DFT results

| crystal | case | method | remark | result |
|---|---|---|---|---|
| clean Pt(111) | one impact of a neutral 4 eV Xe atom, incident at 45° from the normal, on a line that passes 1.40 Å from Pt at the top and 1.12 Å from Pt at the top, slab at 0 K, depths below the host's highest atom, negative above it | r2SCAN molecular dynamics | one trajectory, not a mean | instantaneous depth of the bombarding particle 160.8 fs into the trajectory -1.95 Å; instantaneous depth of the bombarding particle 172.8 fs into the trajectory -1.94 Å; instantaneous depth of the bombarding particle 244.8 fs into the trajectory -2.48 Å; instantaneous depth of the bombarding particle 316.8 fs into the trajectory -3.27 Å; instantaneous depth of the bombarding particle 352.8 fs into the trajectory -3.67 Å; instantaneous depth of the bombarding particle 424.8 fs into the trajectory -4.45 Å |
| clean W(100) | one impact of a neutral 15 eV He atom, incident along the normal, on a line that passes 1.29 Å from W at the top and 1.64 Å from W at the top, slab at 0 K, depths below the host's highest atom, negative above it | r2SCAN molecular dynamics | one trajectory, not a mean | instantaneous depth of the bombarding particle 17.3 fs into the trajectory 0.46 Å; instantaneous depth of the bombarding particle 23.1 fs into the trajectory 0.46 Å; instantaneous depth of the bombarding particle 32.9 fs into the trajectory 0.10 Å; instantaneous depth of the bombarding particle 42 fs into the trajectory -0.58 Å; instantaneous depth of the bombarding particle 51 fs into the trajectory -2.02 Å; instantaneous depth of the bombarding particle 59.3 fs into the trajectory -3.55 Å |
| Si(100)-2×1 fully covered by Br-Si-Si-Br dimers | one impact of a neutral 25 eV Ar atom, incident along the normal, on a line that passes 0.93 Å from Br 2.1 Å above the top and 0.70 Å from Si at the top, slab at 0 K, depths below the host's highest atom, negative above it | r2SCAN molecular dynamics | one trajectory, not a mean | instantaneous depth of the bombarding particle 1.2 fs into the trajectory -5.82 Å; instantaneous depth of the bombarding particle 7.1 fs into the trajectory -5.17 Å; instantaneous depth of the bombarding particle 13 fs into the trajectory -4.52 Å; instantaneous depth of the bombarding particle 19.2 fs into the trajectory -3.88 Å; instantaneous depth of the bombarding particle 26.8 fs into the trajectory -3.27 Å; instantaneous depth of the bombarding particle 28.6 fs into the trajectory -3.17 Å |
| fluorinated m-HfO$_2$(-111) slab with F coverage of 18.3 nm⁻² | one impact of a neutral 35 eV Ar atom, incident along the normal, aimed at a point 0.1 Å from the highest Hf atom, on a line that passes 0.54 Å from F 1.8 Å above the top and 0.10 Å from Hf at the top, slab at 0 K, depths below the host's highest atom, negative above it | r2SCAN molecular dynamics | one trajectory, not a mean | instantaneous depth of the bombarding particle 1 fs into the trajectory -4.95 Å; instantaneous depth of the bombarding particle 6 fs into the trajectory -4.30 Å; instantaneous depth of the bombarding particle 11 fs into the trajectory -3.65 Å; instantaneous depth of the bombarding particle 16.5 fs into the trajectory -3.01 Å; instantaneous depth of the bombarding particle 19.1 fs into the trajectory -2.77 Å; instantaneous depth of the bombarding particle 24.9 fs into the trajectory -2.38 Å |